First-principles data

* rhombohedral ordered Cd0.2Zn0.8Se0.2Te0.8 (space group R3m), +2.4% biaxial strain in the (10-10) plane: HSE strain normal to the (10-10) plane -1.832 %
* 3R-cuprous aluminate, +1% biaxial strain in the (10-10) plane: r²SCAN strain normal to the (10-10) plane -0.524 %
* rhombohedral ordered In0.5Al0.5N (space group R3m), -0.8% biaxial strain in the (10-10) plane: r²SCAN strain normal to the (10-10) plane 0.616 %